Computed values

Compound & Symmetry & Functional & Superconducting transition temperature from anisotropic Eliashberg theory with the r2SCAN functional [K] & expt. \\
\hline
Tb$_{4}$As$_{3}$ & I$\bar{4}$3d, #220 & anisotropic Eliashberg theory in r²SCAN & 4.9 & - \\
ThTl$_{3}$ & Pm$\bar{3}$m, #221 & anisotropic Eliashberg theory in r²SCAN & 0.3 & superconducting temperature 0.87 K \\